{"formula": "monoclinic hafnia", "sg": "P21/c", "case": "substitutional As impurity at the O site (As_O), on the O site with 3 Hf neighbours at a mean 2.08 Å, net spin 1 μB at charge +2 and 0 μB at charge +1, in a metastable form at charge +1", "xc": "HISS", "remark": "it has rearranged away from the named sites; one charge is never the lowest (negative U); the host also self-traps holes; such barriers missed their lab check, and real ones can be far lower", "classical capture barrier from the configuration-coordinate curves (hole capture at charge +1) [eV]": 1.54, "Marcus capture barrier (hole capture at charge +1) [eV]": 1.33}